Calculated properties

VMoSi4 (space group F222) by rev-vdW-DF2 (remark: doubtful: it includes the strain energy of another functional's geometry) => formation energy -0.37 eV/atom
RbLaZr2S6 (space group P4/mmm) by GGA-PBE => formation energy -1.64 eV/atom
SrAu2Se4 (space group I4_1/a) by revTPSS (remark: doubtful: it includes the strain energy of another functional's geometry) => formation energy -0.59 eV/atom
PrPtGa3 (space group I-4m2) by GGA-PBEsol => formation energy -0.70 eV/atom
BaCoHfO4 (space group I4mm) by LDA (remark: doubtful: it includes the strain energy of another functional's geometry) => formation energy -2.77 eV/atom
Li2SbNbO6 (space group R-3) by GGA-PBE => formation energy -2.08 eV/atom
BiNbSe4 (space group P-4m2) by MACE-MPA-0 (machine-learned potential) (remark: doubtful) => formation energy -0.33 eV/atom
LaRu2BiO6 (space group R32) by r²SCAN => formation energy -1.75 eV/atom
zinc-blende Si0.5Ge0.5 (space group F-43m) by MS2 (remark: doubtful: it includes the strain energy of another functional's geometry) => formation energy 0.04 eV/atom
LaYGa2O6 (space group P4/mmm) by GGA-PBEsol => formation energy -2.59 eV/atom
AsNbO4 (space group Cmmm) by LDA (remark: doubtful: it includes the strain energy of another functional's geometry) => formation energy -2.21 eV/atom
Zn6SeTe5 (space group Cm) by PET-MAD-S 1.6 (machine-learned potential) => formation energy -0.63 eV/atom